Within r2SCAN-D4/SMD//B3LYP-D4, H₂F₃⁻-induced splitting of Si(OH)₂F-OSi(OH)₃ (SiO₂ model cluster) at its Si–O bond under aqueous conditions (microsolvated by 3 extra waters, 1 mol/L etchant, associative route) (remark: this method missed its lab check; the change with temperature is unreliable) is found to have a log10 of the Eyring rate constant per bond (s⁻¹) at 80 °C and 1 M etchant of 8.5.
Within r²SCAN, an unsupported 2.99-nm-thick nanosheet with (110) faces, made of titanium nitride (No. 225) (20 monolayers, 300 K, transport along [001]) (remark: not checked against measurements) is found to have a ballistic conductance per unit width of 39.0 G₀/nm, a specific ballistic conductance Gb/A of 1.01 ×10¹⁵ S/m², a ballistic G/A as a fraction of the bulk value of 0.896 and a CRTA conductivity divided by the bulk value at identical τ of 0.800.
the gas-phase ion-pair formation e⁻ + Mo(NtBu)(NH2)2 → Mo(NH2)2⁻ + NtBu⁺ (rearranged) + e⁻ was studied in r2SCAN-D4//ωB97X-D3(BJ) (remark: not checked against measurements; the double hybrid and the other functionals disagree; a ground state's spin is unsure), where its 0 K thermochemical limit for the reaction equals 9.94 eV.
Within rev-vdW-DF2//r2SCAN+rVV10, the reaction O-H* + Sn(NMe2)4 → O-Sn(NMe2)3* + HNMe2 (first ligand exchange) on hydroxylated monoclinic-phase HfO₂ (001), bridging OH site density 7.6 per nm² (periodic surface cell, 1.06 nm²) (remark: not checked against measurements) is found to have an E_ads before reaction (negative = bound) of -1.67 eV, a reaction energy from separated reactants to separated products of -1.28 eV, a reaction energy for the lowest-energy site found, between separated reactants and separated products of -1.79 eV, an E(adsorbed products) − E(separated reactants), before desorption of -1.85 eV and a desorption energy of the gaseous product of 0.57 eV.
A Br atom (no bond to the surface; accepting 3 H bonds from N) of reacted HBr (split into Br (with no bond to the surface) and H (on N)) on a-Si₃N₄ with 4.3 NH₂/nm² and 4.3 NH/nm² (surface coverage 0.86 nm⁻²) was studied in r2SCAN ΔSCF on r2SCAN+rVV10 geometries (remark: not checked against measurements; one small patch, and a learned potential made the glass; the surface is metastable, as it has a lower form; other products may be lower), where its chemical shift ΔEb of the bromine 3d5/2 binding energy relative to bromine bonded to hydrogen in HBr vapour equals -6.03 eV, its Br 3d5/2 initial-state shift vs. H-bound Br in HBr(g) equals -3.83 eV and its final-state contribution to the Br 3d5/2 core-level shift relative to Br bonded to H in gas-phase HBr equals -2.20 eV.
The reaction GeH4(g) → GeH3* + H* (dissociative adsorption) at the two atoms of one dimer (bare Ge and bare Ge) on Cl-terminated Ge(001)-(2×1) except at the reaction site (periodic surface cell, 2.56 nm²) was studied in transition-state theory on HSE06-D3(BJ)//r2SCAN+rVV10 with a ωB97M-V cluster correction (remark: r2SCAN+rVV10 missed its lab check on barriers), where its base-10 logarithm of the per-site rate (s⁻¹, per free site) of barrier crossing from the gas at 1 Torr and 300 °C equals -0.9, its base-10 logarithm of the per-site rate (s⁻¹, per free site) of barrier crossing from the gas at 1 Torr and 400 °C equals -0.2, its base-10 logarithm of the per-site rate (s⁻¹, per free site) of barrier crossing from the gas at 1 Torr and 500 °C equals 0.3, its log10[k(300 °C)/s⁻¹], starting from the adsorbed state equals 3.2, its log10[k(400 °C)/s⁻¹], starting from the adsorbed state equals 4.6 and its log10[k(500 °C)/s⁻¹], starting from the adsorbed state equals 5.7.
Within r²SCAN, interstitial F in wurtzite ZnO (P63mc) (charge -1) is found to have an on-site spring constant k_min of fluorine in the most compliant direction of 8.3 eV/Å², an intermediate principal on-site spring constant k_mid of fluorine of 11.9 eV/Å² and a largest eigenvalue of the on-site force-constant matrix of F of 11.9 eV/Å².
The P(Si)-O(C) associate in 4H-silicon carbide (4H polytype, charge +2, spin 1/2, on the hexagonal site of C and the quasi-cubic site of Si, about Cs symmetry, nucleus: Si with 4 C at 1.87 to 1.91 Å, 2.91 Å from the atom with the most spin) was studied in r2SCAN on HSE06 geometries, where its Voronoi spin population of the atom equals 0.026 electrons.
c-[C(CHC)CH(O)CHCCHCH]* + O* → c-[C(CHC)CH(O)CHCCCH]* + OH* on Ru(101̄1) was studied in harmonic transition-state theory on r2SCAN+rVV10//rev-vdW-DF2 (remark: the same calculation in rev-vdW-DF2 missed its lab check on barriers), where its log10 of the forward rate constant in s⁻¹ at 200 °C, per site at unit coverages equals -6.9, its log10 of the forward rate constant in s⁻¹ at 300 °C, per site at unit coverages equals -3.4, its log10 of the forward rate constant in s⁻¹ at 400 °C, per site at unit coverages equals -1.0 and its log10 of the reverse rate constant in s⁻¹ at 300 °C, per site at unit coverages equals 1.1.
Within transition-state theory on PBE0-D3(BJ), the gas-phase reaction Te(OMe)2 + NH3 → Te(NH2)(OMe) + MeOH (remark: not checked against measurements; the barrier from the reactants' complex may be much higher) is found to have a log10 of the rate per molecule in s⁻¹ at a co-reactant partial pressure of 100 Pa and 200 °C of -4.8, a log10 of the rate per molecule in s⁻¹ at a co-reactant partial pressure of 100 Pa and 300 °C of -3.6 and a log10 of the rate per molecule in s⁻¹ at a co-reactant partial pressure of 100 Pa and 400 °C of -2.7.
Within r²SCAN, an In atom (neighbours O at 2.03, 2.05, 2.13, 2.42, 2.47 and 2.49 Å; nearest metal Zn at 3.19 Å) in amorphous 1:3:6 indium-gallium-zinc oxide (sample 4, generated by quenching, no defect introduced) (remark: not checked against measurements; a learned potential made the glass) is found to have an In 1s binding energy shift in the initial-state approximation, relative to the In mean in the pristine film of 0.21 eV.
the aqueous cleavage of the Si-N bond of SiCl(OH)2-NHSiH3 (a cluster model of nitride with leftover Cl) by water (3 further explicit waters, in pure water, associative path) was studied in ωB97M-V/SMD//B3LYP-D4 (remark: this method missed its lab check; ωB97M-V's Si-N barriers are far below those from measured etch rates), where its Δ‡G at 25 °C (greatest increase from the reactants or any preceding local minimum) equals 56.8 kJ/mol and its log10 of the Eyring rate constant per bond (s⁻¹) in pure water at 25 °C equals 2.8.
Within ωB97M-V//ωB97X-D3(BJ), the gas-phase dissociative electron attachment e⁻ + InMe(acac) → InMe⁻ + acac (acac: acetylacetonato) (remark: not checked against measurements) is found to have a 0 K thermochemical limit for the reaction of 2.27 eV.
Within r²SCAN, polar orthorhombic (Pca21) Hf0.5Zr0.5O2 with La on 6.25% of the cation sites and Ta on 6.25% of the cation sites ((001) film at 0% biaxial strain, one quasi-random Hf14Zr14La2Ta2O64 cell, single domain, axis 1 the long one and 3 along the polarization as counted from fluorite) (remark: not checked against measurements) is found to have a piezoelectric stress constant e33 of -1.55 C/m², a piezoelectric stress constant e31 of -2.28 C/m², a piezoelectric stress constant e32 of -1.66 C/m², a piezoelectric stress constant e15 of -0.35 C/m² and a piezoelectric stress constant e24 of 0.69 C/m².
Within r²SCAN, a Zn atom (bonded to 4 O; 2.73 Å from the defect) at interstitial H (charge -1; as a hydroxyl; nearest metals Ga at 2.4 Å, Zn at 2.5 Å, Zn at 2.5 Å, Zn at 2.7 Å and Ga at 2.7 Å) in amorphous 1:3:2 indium-gallium-zinc oxide (remark: such values missed their lab check; a learned potential made the glass; metals trap two of the electrons, and in HSE06 such forms are almost never as stable as charge +1; includes a lasting rearrangement of the glass) is found to have a ⁶⁷Zn NMR quadrupolar coupling parameter C_Q of -33.3 MHz and a quadrupolar asymmetry of 0.32.
Within r²SCAN, a freestanding 0.95-nm-diameter nanowire oriented along the [110] direction of tungsten disilicide (No. 139) (24 atoms per unit cell, composition W₈Si₁₆) (remark: partly reconstructed from the ideal cut) is found to have a mean relative bond-length change Δd/d0 on relaxing the ideal bulk-truncated structure of -0.4 % and a maximum internuclear distance across the wire of 8.5 Å.